When the recoil ejection of H from the surface of initially bare Ge(100), with buckled dimers (p(2×2)), then modified (added HCl: 1.6 per nm²) (kick along the outward normal to the H atom, which has 1 H-Ge bond to the surface and lies 0.51 Å below the highest atom, 1.28 nm² cell at 0 K) is calculated with r2SCAN+rVV10 on r2SCAN geometries (remark: the same calculation in r2SCAN missed its lab check on differences between elements' cohesive energies), the frozen-atom removal energy (to take neutral H far away with every atom frozen) is 3.16 eV.
We ran PBEsol on r2SCAN geometries on the recoil ejection of H from the surface of H-terminated Si$_{0.5}$Ge$_{0.5}$(100)-(2×1) (one H per dimer atom) after addition of 1.6 HF per nm² (H recoil perpendicular to and away from the surface, outermost site, 1 H–Ge surface bond, cell area 1.22 nm², 0 K) (remark: not checked against measurements) and found that its frozen-atom removal energy (to take neutral H far away with every atom frozen) is 3.16 eV.
We ran RPBE on r2SCAN geometries on the recoil ejection of Mo from the surface of initially clean Mo(100) with 5.1 N atoms added per nm² (kick along the outward normal to Mo, 9 Mo-Mo and 2 Mo-N bonds to the surface, 0.44 Å below the highest atom, 0.79 nm² cell at 0 K) (remark: the same calculation in r2SCAN missed its lab check on differences between elements' cohesive energies) and found that its frozen-atom removal energy (to take neutral Mo far away with every atom frozen) is 7.31 eV.
When the recoil ejection of AlF3 from the surface of fluorinated α-Al$_{2}$O$_{3}$(0001) (15.3 bridging F nm⁻²) (AlF$_{3}$ kicked as a unit along the outward surface normal, shared ligands included, bound by 3 Al-O and 3 F-Al bonds, Al 0.84 Å below the topmost atom, 1.37 nm² supercell, T = 0 K) is calculated with PBEsol on r2SCAN geometries (remark: not checked against measurements), the frozen-atom removal energy (to take neutral AlF3 far away with every atom frozen) is 8.39 eV.
When the recoil ejection of SiH3 from the surface of Si(100)-(2×1), with one H on each dimer atom, then modified (added HCl: 5.1 per nm²) (kick along the outward normal to the group SiH3 as a whole, which has 1 Si-Si bond to the surface and whose Si lies 2.39 Å below the highest atom, 1.18 nm² cell at 0 K) is calculated with PBEsol on r2SCAN geometries (remark: the same calculation in r2SCAN missed its lab check on differences between elements' cohesive energies), the frozen-atom removal energy (to take neutral SiH3 far away with every atom frozen) is 3.03 eV.
When the recoil ejection of O from the surface of initially bare Al(111), then modified (added O: 3.6 per nm²) (kick along the outward normal to the O atom, which has 3 O-Al bonds to the surface and is outermost, 0.83 nm² cell at 0 K) is calculated with r2SCAN+rVV10 on r2SCAN geometries (remark: the same calculation in r2SCAN missed its lab check on differences between elements' cohesive energies), the frozen-atom removal energy (to take neutral O far away with every atom frozen) is 8.03 eV.
We ran r2SCAN+rVV10 on r2SCAN geometries on the recoil ejection of CuCl from the surface of initially clean Cu(111) with 18.2 Cl atoms added per nm² (collective kick of the CuCl unit (shared ligands in) along the surface normal, outward, 1 Cu–Cu, 3 Cu–Cl and 2 Cl–Cu bonds to the surface, Cu at −1.75 Å relative to the highest atom, 0.66 nm² cell, 0 K) (remark: the same calculation in r2SCAN missed its lab check on differences between elements' cohesive energies) and found that its frozen-atom removal energy (to take neutral CuCl far away with every atom frozen) is 4.04 eV.
When the recoil ejection of HF from the surface of α-cristobalite SiO2(101) with 4.9 F per nm², then modified (added HF: 4.9 per nm²) (kick along the outward normal to the group HF as a whole, which has no covalent bonds to the surface and whose F lies 1.21 Å below the highest atom, 1.63 nm² cell at 0 K) is calculated with r2SCAN (remark: not checked against measurements), the frozen-atom removal energy (to take neutral HF far away with every atom frozen) is 1.10 eV.
When the recoil ejection of HfCl3 from the surface of initially bare amorphous HfO$_{2}$ surface with O replaced by 2 Cl (7.5 per nm²) (center-of-mass impulse on HfCl$_{3}$ along the outward normal, with its Hf atom 1.39 Å below the highest atom and 3 Hf-Cl bonds to the substrate, cell area 1.19 nm², T = 0 K) is calculated with RPBE on r2SCAN geometries (remark: not checked against measurements; a learned potential made the glass), the frozen-atom removal energy (to take neutral HfCl3 far away with every atom frozen) is 5.25 eV.
We ran r2SCAN on the recoil ejection of Zn from the surface of rearranged form of amorphous InGaZnO4 with OH, then modified (OH replaced by Cl: 3.4 per nm²) (kick along the outward normal to the Zn atom, which has 3 Zn-O and 1 Zn-Cl bonds to the surface and lies 1.79 Å below the highest atom, 1.16 nm² cell at 0 K) (remark: not checked against measurements; a learned potential made the glass) and found that its frozen-atom removal energy (to take neutral Zn far away with every atom frozen) is 7.68 eV.
We ran r2SCAN+rVV10 on r2SCAN geometries on the recoil ejection of O from the surface of initially bare cubic TaN(100), then modified (N replaced by O: 7.8 per nm²) (kick along the outward normal to the O atom, which has 2 O-Ta bonds to the surface and is outermost, 0.77 nm² cell at 0 K) (remark: not checked against measurements) and found that its frozen-atom removal energy (to take neutral O far away with every atom frozen) is 8.80 eV.
When the recoil ejection of WH from the surface of initially bare W(110), then modified (added H: 28.3 per nm²) (kick along the outward normal to the group WH as a whole, which has 10 W-W and 4 W-H bonds to the surface and whose W lies 1.73 Å below the highest atom, 0.85 nm² cell at 0 K) is calculated with r2SCAN (remark: this method missed its lab check on differences between elements' cohesive energies), the frozen-atom removal energy (to take neutral WH far away with every atom frozen) is 10.15 eV.